First-principles data

With DFT-LDA, we obtain for wurtzite-structure Al0.75Sc0.25N with 16.7% of its cation sites occupied by Gd (zero stress, one Al28Sc12Gd8N48 special quasirandom structure (SQS), single-domain) (remark: not checked against measurements) an elastic constant C11 of 257 GPa, an elastic constant C12 of 147 GPa, an elastic constant C13 of 132 GPa, an elastic constant C33 of 188 GPa and an elastic constant C44 of 84 GPa.

With HSE06 hybrid DFT, we obtain for wurtzite AlN with Mg on 12.5% of the cation sites and Zr on 12.5% of the cation sites, with the dopants filling adjacent basal planes in turn (stress-free, Al36Mg6Zr6N48 cell, single domain) (remark: not checked against measurements) an elastic constant C11 of 333 GPa, an elastic constant C12 of 122 GPa, an elastic constant C13 of 113 GPa, an elastic constant C33 of 313 GPa and an elastic constant C44 of 76 GPa.

With HSE06 hybrid DFT, we obtain for wurtzite-structure GaN with 41.7% of its cation sites occupied by Y (zero stress, one Ga28Y20N48 special quasirandom structure (SQS), single-domain) (remark: not checked against measurements) an elastic constant C11 of 220 GPa, an elastic constant C12 of 119 GPa, an elastic constant C13 of 115 GPa, an elastic constant C33 of 184 GPa and an elastic constant C44 of 62 GPa.

Calculations on polar orthorhombic (Pca21) ZrO2 with La on 12.5% of the cation sites and Nb on 12.5% of the cation sites (stress-free, one quasi-random Zr24La4Nb4O64 cell, single domain, axis 1 the long one and 3 along the polarization as counted from fluorite) with DFT-LDA (remark: not checked against measurements) yield an elastic constant C11 of 278 GPa, an elastic constant C22 of 359 GPa, an elastic constant C33 of 347 GPa, an elastic constant C23 of 131 GPa, an elastic constant C13 of 93 GPa and an elastic constant C12 of 118 GPa.